Calculated properties

We ran ωB97M-V//ωB97X-D3(BJ) on the gas-phase reaction MoCp2 + HOSiH2OSiH2OH → MoH(OSiH2OSiH2OH)Cp2 (second reactant: a molecular model of a pair of neighbouring silanols; surface modeled: silica) (remark: not checked against measurements) and found that its reaction Gibbs free energy (T = 200 °C, p = 1 bar) is -17.5 kJ mol⁻¹, its reaction Gibbs free energy (T = 300 °C, p = 1 bar) is 4.8 kJ mol⁻¹ and its reaction Gibbs free energy (T = 400 °C, p = 1 bar) is 27.0 kJ mol⁻¹.